Simulation summary

r2SCAN+rVV10 gives cadmium at the sodium position (Cd_Na) in Fr2NaRhF6 (space group Fm-3m, #225) (substituted fraction x = 1/4) a cell spin magnetic moment of 1 Bohr magnetons and a highest spin moment of any atom of 0.245 Bohr magnetons.
r²SCAN gives B2 SmRh a stiffness matrix element C44 of 31.73 GPa, a highest spin moment of any atom of 5.246 Bohr magnetons, a Voigt-Reuss-Hill Poisson ratio ν_VRH of 0.390, a longitudinal sound velocity vl (polycrystalline) of 3.345 km s⁻¹, a S-wave velocity of the polycrystalline material of 1.418 km s⁻¹ and a Debye characteristic temperature from elastic data of 172.5 K.
MS-B86bl gives MgHg2Zn2Se5 (space group I-4m2, #119) a me* of 0.07 m0.
GGA-PBEsol predicts that phosphorus at the oxygen position (P_O) (3-fold site) in MgNi4O8 (space group R-3m, #166) (substituted fraction x = 1/16) (remark: not the ground state; doubtful) has a ΔE_sub of 2.06 eV.